Computed values

| formula | symmetry | system | method | remark | result | measured |
|---|---|---|---|---|---|---|
| orthorhombic WSeS | Pnma | (0 0 1) face | r2SCAN+rVV10 | - | surface energy 1.97 J/m2 | - |
| tetragonal Tb<sub>5</sub>MgNi<sub>2</sub> | I4/mcm | - | r²SCAN | - | density 7.71 g/cm³; energy above competing phases 59 meV/atom; states at Fermi level 0.91 per eV per atom | - |
| La2RuTl | Pmmn | (001) surface | r2SCAN+rVV10 | - | surface energy 0.66 J/m2 | - |
| Pt3Zn | P2/m | - | r²SCAN | - | energy of formation -0.34 eV/atom | - |
| Hg-doped Al<sub>12</sub>Ga<sub>18</sub>In<sub>6</sub>N<sub>36</sub> | - | - | VASP (PBE+U) | - | barrier to hole capture 0.191 eV; luminescence energy 1.86 eV | - |
| cubic LuYHg<sub>2</sub> | Fm-3m | (1 1 0) face | r²SCAN | - | surface energy 1.05 J/m2 | - |
| MoSe2: monolayer MoSe2 with 1 C, 1 O and 1 H added, and 1 Se removed, structure 7bbc71 | - | - | Our DFT code (PBEsol) | - | energy from the start 1.73 eV | - |
| trigonal Ti<sub>2</sub>In<sub>2</sub>N | P-3m1 | - | r2SCAN+rVV10 | - | net moment 0.00 μB/atom | - |
| orthorhombic Li<sub>2</sub>TiO<sub>3</sub> | Cmc2<sub>1</sub> | - | r²SCAN | - | calculated band gap 4.53 eV | - |
| S-MgCuAl<sub>2</sub> | - | (0 1 0) face | RPBE | - | adsorption energy of whole N2 in RPBE -0.07 eV | - |
| wurtzite AlSb | P63mc | - | HSE | - | calculated band gap 1.62 eV | AlSb (F-43m): band gap 1.63 eV (300 K) |
| monoclinic TlBi<sub>2</sub>ReO<sub>8</sub> | C2/m | - | r²SCAN | - | net moment 0.00 μB/atom | - |
| SnS, doped with 10^19.5 cm⁻³ Na, grown at 650 °C with anion share 1 | - | - | HSE (33% exact exchange) defect energies in mass action | in holes, at the solubility limit | log10 of the doping limit per cm³ 20.13 | - |
| pyrite-type PtP<sub>2</sub> | Pa-3 | - | HSE06+D3 | - | calculated least direct gap 2.31 eV; density 9.55 g/cm³; energy above competing phases -404 meV/atom | density 9.01 g/cm³ (298 K) |
| fluorite-type CuAl<sub>2</sub> | Fm-3m | (3 3 1) face | r²SCAN | - | surface energy 1.48 J/m2 | - |
| hexagonal Sr<sub>4</sub>Zn<sub>3</sub>F<sub>14</sub> | P-62m | - | r2SCAN+U, scaled to measurement | - | energy of Mn²⁺'s emission from r2SCAN+U 2.01 eV | - |
| BaPb3ZnF10 | I4mm | - | r²SCAN | - | energy of formation -2.89 eV/atom | - |
| monoclinic LiAl<sub>3</sub>O(BO<sub>4</sub>)(BO<sub>3</sub>) | P2<sub>1</sub>/m | V<sub>B</sub><sup>0</sup> defect | r²SCAN | - | change of the net moment by a vacancy 3 μB | - |
| PrRh6Ge4 | P-6m2 | interstitial H | r²SCAN | 4f moments left out | binding energy of one added H atom -0.38 eV; volume that one added H atom takes up 2.8 Å³; change of the cell's net moment with one H atom added 0.00 μB | - |
| orthorhombic BeAl<sub>3</sub>As<sub>3</sub>I<sub>2</sub> | C222<sub>1</sub> | - | HSE06+D3 | - | net moment 0.00 μB/atom | - |
| KTi2As2H | #123 | - | r2SCAN+rVV10 | - | net moment 0.13 μB/atom | - |
| monoclinic BiRhTe | P2<sub>1</sub>/c | (1 0 0) face | r2SCAN+rVV10 | - | surface energy 0.72 J/m2 | - |
| GaAs: GaAs with 2 N and 1 O added, and 1 As removed, in charge state +1, structure a64d6b | - | - | Our DFT code (PBEsol) | - | energy from the start -0.37 eV | - |
| rhombohedral KZrTe<sub>2</sub> | R-3m | (01-12) face | r2SCAN+rVV10 | - | surface energy 0.52 J/m2 | - |
| tetragonal PrBiOSe<sub>2</sub> | P4/nmm | - | r2SCAN+rVV10 | 4f moments left out | net moment 0.00 μB/atom | - |
| Rh-covered Ir(111) at a strain of −2% | - | - | Our DFT code (PBE) | - | d-band centre -2.09 eV; lowest exchange energy with the second layer -0.05 eV; height of OH above the scaling line -0.03 eV; overpotential of oxygen reduction 1.32 V; overpotential of hydrogen evolution 0.28 V | - |
| Ca(PF6)F | P-1 | - | r²SCAN | - | volume 11.8 Å³/atom | - |
| tetragonal LaPdGa<sub>3</sub> | I4mm | - | r²SCAN | - | energy of formation -0.80 eV/atom | - |
| BP, doped with 10^19.6 cm⁻³ Be, grown at 1100 °C with anion share 0.5 | - | - | VASP (PBEsol with hybrid band edges) | - | log10 of the holes per cm³ 19.59; log10 of the solubility per cm³ 18.90; supersaturation 0.394 eV | - |
| system CBrI(CH<sub>3</sub>)(CN) | - | - | VASP (PBE-TS) | - | lattice energy 71.6 kJ/mol; molar volume 95.5 cm³/mol | - |
| tetragonal LuPtTe | P4/nmm | - | r²SCAN | - | density 11.67 g/cm³; energy above competing phases 202 meV/atom; cohesive energy 5.25 eV/atom; states at Fermi level 0.30 per eV per atom | - |
| rhombohedral KBiIr<sub>2</sub>O<sub>6</sub> | R-3 | - | r²SCAN | - | volume 17.2 Å³/atom | - |